DFT results

[r²SCAN with half a core hole] amorphous InGaZnO4 of low density (5.53 g/cm³), O atom (neighbours Ga at 1.82 Å (which has 4 O), Zn at 1.99 Å (4 O), In at 2.10 Å (5 O)), defect-free, quenched sample 2, 1 eV broadening, energy scale calibrated to ZnO's measured peak (remark: not checked against measurements; a learned potential made the glass): absolute height of the 1st of 4 peaks in the oxygen K-edge absorption spectrum = 1.03 Mb, X-ray absorption cross-section σ at the 2nd of 4 O K-edge peaks = 0.93 Mb, O K-edge XANES peak cross-section (peak 3 of 4) = 0.96 Mb, O K-edge XAS intensity at the top of peak 4 of 4 (as a cross section) = 0.52 Mb